According to transition-state theory on r2SCAN+rVV10, the reaction [S]* + Hf(NMe2)4 → NMe2* + [S]Hf(NMe2)3* (Hf(NMe2)4 = tetrakis(dimethylamido)hafnium) at a full inhibitor layer of benzenethiol (bound by PhSH → C6H5* + S* + ½ H2; 2.0 per nm²) on bare W(110) slab (supercell area 1.48 nm², p_gas = 10 Pa) (remark: not checked against measurements; an unconfirmed saddle; the product can fall back, so it assumes a further step that takes 1 s; with estimated vibrations) has a log10(r_net / s⁻¹) per site at 150 °C, competing reactions neglected of -14.1, a log10(r_net / s⁻¹) per site at 250 °C, competing reactions neglected of -14.0 and a log10(r_net / s⁻¹) per site at 350 °C, competing reactions neglected of -14.8.
At the RPBE//r2SCAN+rVV10 level, the etch step *PtF5 + *F → PtF6(g) (the Pt is an adatom, and takes F from the terrace) on Pt(111) with 0.9 F per nm² on its terrace (1.07 nm² cell) (remark: not checked against measurements; its electronic state is in doubt; other bonds change too; the open-shell product is less sure) shows a reaction energy to the separated products of 1.78 eV, an energy change on desorption of the gaseous product of 1.62 eV and a product desorption energy, starting from its lowest-energy adsorption mode found of 1.99 eV.
According to DFT-PBEsol, perovskite CaTiO3 ((001) film at +1% biaxial strain, space group P1, pseudocubic axes a ≤ b) (remark: not checked against measurements; functionals disagree on how polar it is) has an average polar displacement of Ti along a of 0.062 Å, an average b-axis polar displacement of titanium atoms of 0.060 Å and a polar displacement parallel to c averaged over titanium sites of 0.004 Å.
At the B2GP-PLYP-D3(BJ)//ωB97X-D3(BJ) level, the reaction IrI(CO)(g) + e⁻ → Ir(CO)⁻(g) + I(g) (remark: not checked against measurements; a ground state's spin is unsure) shows a 0 K thermochemical limit for the reaction of 0.74 eV.